Computed values

| crystal | space group | system | observed | method | remark | highest zone-center phonon frequency [cm⁻¹] |
|---|---|---|---|---|---|---|
| Cu2Ga2MgSc | P-3m1, trigonal | - | - | PET-OMAD-S (machine-learned potential) | without LO-TO splitting | 295 |
| Y2CN2O2 | P-3m1 | +2.25% shear strain between [11-20] and [1-100] | - | DFT-PBEsol | without LO-TO splitting | 2114 |
| B2C2Mg | Pnnm, orthorhombic | at a pressure of 20 GPa | - | DFT-PBEsol | without LO-TO splitting | 1226 |
| β-tin | I41/amd, tetragonal | uniaxial strain ε = -2.4% along [100] | unstrained Sn (β-Sn, I41/amd): highest zone-centre phonon 132.5 cm⁻¹ (Γ5 mode, neutron scattering) | DFT-PBEsol | without LO-TO splitting | 133 |
| CsS2V | C2/c, monoclinic | lattice parameters set to CsVSe2 values | - | DFT-PBEsol | without LO-TO splitting | 454 |
| ordered Sr0.5Ca0.5O | P4/mmm, tetragonal | at a pressure of 4 GPa | - | PET-OMAD-S (machine-learned potential) | without LO-TO splitting | 386 |
| AlBGa2N4 | P-42m, tetragonal | - | - | DFT (LDA) | without LO-TO splitting | 768 |
| Ga2S2Te | I41md, tetragonal | uniaxial strain ε = -1.5% along [100] | - | DFT-PBEsol | without LO-TO splitting | 378 |